Calculated properties

matlockite-type SrFBr (space group P4/nmm), S substituting for Br, 1 in 8 | RPBE | total magnetization of the cell: 1 μB | largest atomic spin magnetic moment: 0.877 μB
Sc3YO6 (space group R3), Sc-site Ti (site 1 of 3), 1-in-12 replacement | DFT (LDA) | total magnetization of the cell: 1 μB | largest atomic spin magnetic moment: 0.806 μB
TiZrBa2O6 (space group Cm), neutral O vacancy (next to 1 Ti), cell size N_atoms = 30 | DFT-PBEsol (remark: doubtful: the moment doesn't fit the electron count, so bands are partly filled on this k-mesh) | total magnetization of the cell: 1.667 μB | largest atomic spin magnetic moment: 0.209 μB
ordered Mg0.75Cd0.25F2 (space group P2/m), neutral F vacancy (site 4 of 4), cell size N_atoms = 24 | mBJ | total magnetization of the cell: 1 μB | largest atomic spin magnetic moment: 0.189 μB
KFeTe2 (space group C2/c), Co substituting for Fe, under +3% of biaxial strain in the (010) plane, 1 in 8 | DFT-PBE (remark: doubtful: the moment doesn't fit the electron count, so bands are partly filled on this k-mesh) | total magnetization of the cell: 1.739 μB | largest atomic spin magnetic moment: 2.945 μB
Cs2HgS2 (space group P21/c), Ag substituting for Hg, 1 in 6 | DFT-r2SCAN | total magnetization of the cell: 1 μB | largest atomic spin magnetic moment: 0.228 μB
Al2LiNaSe4 (space group C2221), neutral F interstitial, cell size N_atoms = 32 | WC (remark: doubtful) | total magnetization of the cell: 0.000 μB | largest atomic spin magnetic moment: 0.000 μB
GaAl5As6 (space group Cm), Si substituting for As (site 2 of 6), 1 in 18 | DFT-HSE06 (remark: doubtful) | total magnetization of the cell: 1 μB